Simulation summary

compound & space group & system & method & result \\
\hline
gallium arsenide & F-43m, No. 216 & oxygen on the arsenic site at the undissociated screw dislocation, Burgers vector 1/2⟨110⟩, line along ⟨110⟩, core structure: glide set, reconstructed with a double period, one defect per 16.0 Å of line & r²SCAN & O nearest-neighbour distance at the dislocation core (q = -1) 1.96 Å; net atomic charge of O at the dislocation core from Löwdin population analysis, charge state -1 -0.67 e; separation between the most favourable binding site and the centre of the dislocation core in charge state -1 1.0 Å; excess Voronoi volume, in the undecorated dislocation core, of the lowest-energy site for defect charge -1 5.5 % \\
tungsten & Im-3m, No. 229 & O occupying an interstitial site at a ⟨100⟩ dislocation of edge character, Burgers vector ⟨100⟩, line along ⟨011⟩, glide plane (011), one defect per 8.9 Å of line & PBEsol & dNN(O) in the bulk 1.94 Å; Löwdin charge of O in the bulk -0.46 e \\